First-principles data

compound & space group & method & remark & calculated band gap [eV] & measured \\
\hline
Pb$_{3}$K$_{4}$O$_{8}$ & R$\bar{3}$m, no. 166 & hybrid DFT (HSE06) & - & 1.9 & - \\
Zr6FePd2 & P-62m & DFT (r2SCAN) & - & 0.0 & - \\
CrTa2O5N & P1 & r2SCAN+U & - & 2.1 & - \\
HfRbH$_{2}$Cl$_{8}$ & P$\bar{1}$, no. 2 & r2SCAN+rVV10 & - & 1.0 & - \\
HfAgTmS$_{4}$ & Imma, no. 74 & hybrid DFT (HSE06) & 4f levels left out & 1.6 & - \\
C$_{10}$H$_{10}$N$_{2}$O$_{7}$S$_{2}$Zn$_{2}$ & C2/c, no. 15 & hybrid DFT (HSE06) & - & 3.3 & - \\
Ra$_{2}$BiCmO$_{6}$ & C2/m, no. 12 & hybrid DFT (HSE06) & - & 2.0 & - \\
PbMg$_{4}$Si & P4/mmm, no. 123 & hybrid DFT (HSE06) & - & 0.0 & - \\
lithium trihydrogen selenite (Li(H$_{2}$SeO$_{3}$)(HSeO$_{3}$)) & Pc, no. 7 & hybrid DFT (HSE06) & - & 5.9 & optical gap 4.9 eV (single crystal, 298 K, approximate value, optical absorption edge) \\
BeLiP & P4/nmm, no. 129 & hybrid DFT (HSE06) & - & 1.8 & - \\
Sn$_{6}$SiO$_{8}$ & P6$_{3}$mc, no. 186 & hybrid DFT (HSE06) & - & 2.5 & - \\
AlMnSr$_{2}$Se$_{5}$ & Cmc2$_{1}$, no. 36 & r2SCAN+rVV10 & - & 0.0 & - \\